At the HSE level, Mg (I4/mmm) (remark: not checked against measurements; the lattice has imaginary phonons at 295 K in one or more functionals) shows a ρλ along the a axis at constant λ of 7.84 ×10⁻¹⁶ Ω m², a resistivity–mean free path product for transport along c, constant-λ approximation of 7.85 ×10⁻¹⁶ Ω m² and a direction-averaged ρ₀λ product (constant mean free path approximation) of 7.85 ×10⁻¹⁶ Ω m².